First-principles data

compound & space group & case & method & remark & result \\
\hline
BiAlO$_3$ & R3m & -1.2% (0001) biaxial strain & DFT-LDA & - & energy relative to the unstrained cell 4.336 meV/atom; mean in-plane stress, positive in tension -5.563 GPa \\
Ge3Si3N8 & Imm2 & +1% biaxial strain in the (001) plane & DFT (PBEsol) & - & volume 9.2 Å³/atom \\
rock-salt lanthanum monoarsenide & - & external pressure of 1 GPa & DFT (PBE) & doubtful & density of states within about 0.2 eV of the Fermi level 0.096 states/eV per atom \\
GeTaVS6 & - & sheet, +1.5% uniaxial strain in its plane, at right angles to a shortest lattice vector & DFT-LDA & - & mean distance to the nearest neighbour 2.361 Å; height between the outermost atoms 2.747 Å; shortest distance from Ge to its first shell of neighbours 2.412 Å; longest distance from Ge to its first shell of neighbours 2.437 Å; transverse strain in the plane -0.316 % \\
CdSnSbBi & R3m & with the lattice vectors of PbSnSbBi & DFT (PBE) & - & mean distance to the nearest neighbour 3.165 Å; mean distance from the Cd site to its 7 nearest neighbours 3.239 Å \\
Nb$_4$VN$_5$ & P-6m2 & -1% (0001) biaxial strain & DFT (PBE) & - & density of states within about 0.2 eV of the Fermi level 0.128 states/eV per atom \\
WMoS2Se2 & - & sheet & DFT (PBEsol) & doubtful & ionization energy 5.38 eV \\
ordered Sn$_{0.5}$Ge$_{0.5}$O$_2$ & Cmmm & - & DFT (PBEsol) & - & shear modulus (Hill average) 105.2 GPa; Young's modulus (Hill average) 270.4 GPa; Poisson's ratio (Hill average) 0.286; longitudinal speed of sound in a polycrystal 7.319 km/s; transverse speed of sound in a polycrystal 4.008 km/s \\
B$_2$AlN$_3$ & P3m1 & - & DFT (PBEsol) & - & volume 7.4 Å³/atom \\
diamond cubic elemental tin & - & - & PBE+D2 & - & energy relative to the β-tin structure 172.1 meV/atom \\
Zr$_4$Ir$_7$Co & C2/m & - & DFT (PBEsol) & - & volume 16.1 Å³/atom \\
Co$_2$NiCu$_3$ & P-3m1 & - & MACE-MPA-0 (machine-learned potential) & without LO-TO splitting & highest zone-center phonon frequency 248 cm-1 \\
Ag$_5$HgVO$_6$ & P-31c & - & r2SCAN meta-GGA & - & calculated gap between filled and empty bands at the mesh's k-points, which can be wider than the band gap (0 if under 0.1 eV) 0.38 eV \\
WTiO$_4$ & Cmmm & uniaxially strained by +3.6% along [100] & DFT-LDA & - & density of states within about 0.2 eV of the Fermi level 0.575 states/eV per atom; energy relative to the unstrained cell 22.33 meV/atom; uniaxial stress, positive in tension 18.63 GPa \\
CoHfO3 & R-3 & - & r2SCAN meta-GGA & - & mean electron effective mass 2.43 m_e \\
ordered In$_{0.5}$Ga$_{0.5}$As$_{0.5}$Sb$_{0.5}$ & Pmm2 & - & MACE-MPA-0 (machine-learned potential) & - & lowest optical phonon at the zone centre (negative if imaginary) 54.96 cm⁻¹ \\
GeSi$_2$ & P3m1 & uniaxially strained by -1% along [0001] & HSE06@PBE & - & calculated smallest direct gap 1.749 eV \\
AuPdSn$_2$ & P3m1 & - & r2SCAN meta-GGA & - & volume 21.4 Å³/atom \\
PdPt2Co3O6 & C2/m & at 8 GPa & DFT (PBEsol) & - & volume 9.8 Å³/atom \\
Sr$_2$HfPbO$_6$ & P4/mmm & external pressure of 6 GPa & r2SCAN meta-GGA & - & calculated smallest direct gap 3.026 eV \\
Ni$_9$Al$_2$Ge & P4/mmm & +2.25% (100) biaxial strain & DFT (PBE) & - & net magnetic moment 0.00 μB/atom \\
GeSi$_5$ & Imm2 & external pressure of 2 GPa & DFT (PBEsol) & - & lattice constant a 3.843 Å; lattice constant b 11.52 Å; lattice constant c 5.427 Å; density 2.946 g/cm³; mean distance to the nearest neighbour 2.342 Å; shortest distance from Ge to its first shell of neighbours 2.372 Å \\
MoAg & Cmmm & - & DFT (PBEsol) & - & lattice constant a 3.346 Å; lattice constant b 4.062 Å; lattice constant c 4.639 Å; density 10.74 g/cm³; mean distance to the nearest neighbour 2.631 Å \\
ScNbNi$_2$ & Pm & uniaxially strained by -3% along [001] & MACE-MPA-0 (machine-learned potential) & - & volume 15.3 Å³/atom \\
NiAg2In & P3m1 & - & DFT (PBEsol) & - & lowest optical phonon at the zone centre (negative if imaginary) 63.00 cm⁻¹ \\
TaWS$_2$Se$_2$ & P3m1 & (0001) in-plane biaxial strain of +1%, no out-of-plane cell relaxation & r2SCAN+D3(BJ) & - & density of states within about 0.4 eV of the Fermi level 0.321 states/eV per atom; energy relative to the unstrained cell 3.034 meV/atom; mean in-plane stress, positive in tension 2.530 GPa \\
BiSb$_3$Se$_3$Te$_3$ & - & 2D sheet & r2SCAN meta-GGA & - & formation energy -0.21 eV/atom \\
Cu$_2$TlInSe$_4$ & I-4 & uniaxially strained by +2.4% along [001] & PET-OMAD-S (machine-learned potential) & - & volume 24.7 Å³/atom \\
rosiaite-type strontium metaantimonate & - & uniaxially strained by -2% along [0001] & HSE06@PBE & - & calculated smallest direct gap 4.871 eV \\
Ge2SSe3 & - & sheet, on the lattice of Hf2SSe3 & DFT (PBEsol) & - & electron affinity 5.91 eV \\
Pb$_2$NbSnO$_6$ & Pmm2 & - & SevenNet-0 (machine-learned potential) & - & formation energy -1.71 eV/atom \\
trigonal Se & P3121 & +1% uniaxial strain along [11-20] & DFT-LDA & doubtful: it relaxed to a cell whose proportions differ from the given one's by over 8% & mean electron effective mass 0.06 m_e \\